Calculated properties

| Crystal | Case | Theory | Remark | lg(r_net / s⁻¹) per site, competing pathways excluded, T = 150 °C | lg(r_net / s⁻¹) per site, competing pathways excluded, T = 250 °C | lg(r_net / s⁻¹) per site, competing pathways excluded, T = 350 °C |
|---|---|---|---|---|---|---|
| amorphous HfO2 with 6.7 OH/nm² | reaction O-[C5H10F3Si]* + Hf(NMe2)4 → O-Hf(NMe2)3* + [C5H10F3Si]NMe2 (Hf(NMe2)4 = tetrakis(dimethylamido)hafnium) at a full inhibitor layer of (dimethylamino)dimethyl(3,3,3-trifluoropropyl)silane (bound by SiMe2(C2H4CF3)(NMe2) + H* → SiC5H10F3* + C2H7N; 1.7 per nm²), 1.19 nm² supercell, gas pressure 10 Pa | transition-state theory on HSE06-D3(BJ)//r²SCAN+rVV10 | not checked against measurements; an unconfirmed saddle; one patch of a glass that a learned potential made; other bonds change too; with estimated vibrations | -16.7 | -15.1 | -14.0 |